Simulation summary

DFT (r2SCAN) run on amorphous InGaZnO4, Ga atom (bonded to 5 O; 3.33 Å from the defect) at an O vacancy holding two H (charge +2; as one H on metal and a hydroxyl; the missing O was bonded to 1 In, 1 Ga and 1 Zn; nearest metals Zn at 1.9 Å, Ga at 2.0 Å, In at 2.5 Å, Ga at 2.7 Å and Ga at 3.1 Å) (remark: such values missed their lab check; a learned potential made the glass) finished: ⁷¹Ga quadrupole coupling constant (C_Q) = -11.5 MHz, asymmetry ηQ of the quadrupole coupling tensor = 0.53